Calculated properties

Formula	Case	Theory	Remark	Nuclear quadrupole coupling constant C_Q of ¹⁷O [MHz]
underdense amorphous InGaZnO4 of density 4.75 g/cm³	O atom (bonded to 1 In, 1 Ga and 1 Zn; 2.93 Å from the defect) at interstitial H (charge -1; as H on metal; nearest metals Ga at 1.6 Å, Zn at 2.4 Å, Ga at 3.3 Å, Zn at 3.4 Å and Zn at 3.5 Å)	LAK on r2SCAN geometries	such values missed their lab check; a learned potential made the glass; usually not the lowest form at this charge	3.87